When the reaction Hf(NEtMe)4 → Hf(NEtMe)3* + NEtMe* (Hf(NEtMe)4 = tetrakis(ethylmethylamido)hafnium) at a full inhibitor layer of acetic acid (bound by AcOH → C2H3O2* + ½ H2; 7.6 per nm²) on bare Ru(0001) (1.57 nm² cell, gas at 10 Pa) is calculated with transition-state theory on rev-vdW-DF2//r2SCAN+rVV10 (remark: not checked against measurements; a surface atom is drawn up, over an unknown barrier; from a constrained structure, not a true saddle; its electronic state is in doubt; the final products' energy is unknown; with estimated vibrations), the log10 of the net rate per site in s⁻¹, ignoring competing reactions (150 °C) is -75.2, the log10 of the net rate per site in s⁻¹, ignoring competing reactions (250 °C) is -62.2 and the log10 of the net rate per site in s⁻¹, ignoring competing reactions (350 °C) is -53.3.
When initially bare α-MoO3(010), after adsorbing 1.5 HF per nm² (1.29 nm² cell) is calculated with HSE06//r2SCAN+rVV10 (remark: the slab may be too thin), the highest occupied level of the slab's upper half (relative to vacuum) is -9.62 eV and the lowest unoccupied level of the slab's upper half (relative to vacuum) is -6.34 eV.
When MoO2Cl2 adsorbed on a full inhibitor layer of 1,2-ethanedithiol (bound by ethanedithiol + NH2* → C2H5S2* + NH3; 3.4 per nm²), less one molecule per cell, on a-Si3N4 with 4.3 NH2/nm² and 4.3 NH/nm² (1.16 nm² supercell) is calculated with ωB97M-V//r2SCAN+rVV10 (remark: not checked against measurements; one patch of a glass that a learned potential made; the reference layer relaxed to a lower form; the slab has a lower form), the molecular adsorption energy (negative if bound) is -0.96 eV.
When one He atom in amorphous phase of GeS2 (one amorphous cell, at its Ge9S9 ring bottleneck, nearest atom 2.38 Å from the center in the gas-free matrix, minimum penetrant–matrix distance He–S 2.76 Å) is calculated with rev-vdW-DF2 on r2SCAN+rVV10 geometries (remark: not checked against measurements; a learned potential made the glass), the barrier to permeation (highest point of the easiest path through the glass, relative to the free gas) is 0.25 eV and the barrier to diffusion (highest point of the easiest path through the glass, relative to the lowest site) is 0.29 eV.
When the reaction PtCl2(g) + e⁻ → PtCl⁺(g) + Cl(g) + 2e⁻ is calculated with PBE0-D3(BJ)//ωB97X-D3(BJ) (remark: not checked against measurements), the thermochemical threshold energy at 0 K is 13.12 eV.
We ran transition-state theory on ωB97M-V//r2SCAN+rVV10 on the etch step (*Si)2(*SiH)SiH + HF(g) → (*Si)2(*SiH)SiF + H2(g) (HF replacing H) on Si(100)-(2×1), with one H on each dimer atom (1.18 nm² cell) (remark: r2SCAN+rVV10 missed its lab check on barriers) and found that its log10 of the rate of crossing the barrier in s⁻¹ (from the gas at 1 Torr, per free site, 25 °C) is -17.7, its log10 of the rate of crossing the barrier in s⁻¹ (from the gas at 1 Torr, per free site, 250 °C) is -8.7, its log10 of the rate of crossing the barrier in s⁻¹ (from the gas at 1 Torr, per free site, 600 °C) is -3.8, its log10 of the rate constant of crossing the barrier in s⁻¹ (from the adsorbed state, 25 °C) is -11.8 and its log10 of the rate constant of crossing the barrier in s⁻¹ (from the adsorbed state, 250 °C) is -1.5.
When Al impurity replacing Hf at the 180° DW on (010) in the polar o-phase (Pca2_1) of HfO2 (with the tetragonal pattern reversed and the polar layers in register, which is locally Pbca, at -2% biaxial strain across the polar axis, charge -1, defect at (0, 0, 0) of the non-polar parent's cell, one defect per 52 Å² of wall) is calculated with r2SCAN+rVV10, the shortest bond of Al (at its best place at the wall) is 1.84 Å, the Bader charge of Al (at its best place at the wall) is 2.59 e, the shortest bond of Al (in its preferred domain) is 1.84 Å and the Bader charge of Al (in its preferred domain) is 2.59 e.
We ran ωB97M(2)//PBE0-D3(BJ) on gaseous RuI4 and found that its energy of the quintet relative to the singlet is 59.0 kJ/mol and its energy of the triplet relative to the singlet is 41.1 kJ/mol.
When a Si atom (bonded to 4 O at 1.58 to 1.63 Å; 5.9 Å into the amorphous SiO2 from the interface) in a stack of SiO2 film on the GaN(1-100) substrate is calculated with PBEsol ΔSCF on HSE06 geometries (remark: atoms' shifts narrowly missed their lab check; one small model of the interface; the frozen core made Si's shifts 12% too large in test molecules), the core-level Si 2p binding-energy shift (relative to the mean line inside the amorphous SiO2) is -0.02 eV, the initial-state part of the Si 2p shift (relative to the mean line inside the amorphous SiO2) is -0.10 eV and the final-state (screening) part of the Si 2p shift (relative to the mean line inside the amorphous SiO2) is 0.08 eV.
When the gas-phase protolysis Mo(N(CH3)2)4 + HCl → Mo(N(CH3)2)3Cl + HN(CH3)2 is calculated with ωB97X-D3(BJ), the Mo-Cl distance (new bond in the first product) is 2.31 Å, the Mo-Cl Mayer bond order (new bond in the first product) is 0.95, the Hirshfeld charge on the Mo in the first product is 0.60 e, the H-N distance (new bond in the second product) is 1.01 Å and the H-N Mayer bond order (new bond in the second product) is 0.98.
When CH2CH2OH adsorbed on W(110) is calculated with rev-vdW-DF2, the net Bader charge on the adsorbate is -0.48 e, the work function change on adsorption (one adsorbate per 1.14 nm²) is -0.84 eV and the highest harmonic wavenumber of the adsorbate is 3574 cm-1.
When the gas-phase dissociative ionization e⁻ + Hf(OMe)3(SMe) → Hf(OMe)3 + SMe⁺ + 2 e⁻ is calculated with ωB97M-V//ωB97X-D3(BJ) (remark: not checked against measurements), the thermochemical threshold energy at 0 K is 13.09 eV.